r2SCAN meta-GGA gives CuSiAsTe (space group Pmn21, #31) a volume per atom of 23.1 A^3/atom.
r2SCAN+rVV10 predicts that Pd2Se3 (space group Pmmn) has a volume per atom of 23.7 A^3/atom.
r2SCAN meta-GGA predicts that Mg8TiHg6Zn (space group Pmm2) has a volume per atom of 19.9 A^3/atom.
r2SCAN meta-GGA gives TiNi4As2 (space group P42/mnm, #136) a volume per atom of 12.7 A^3/atom.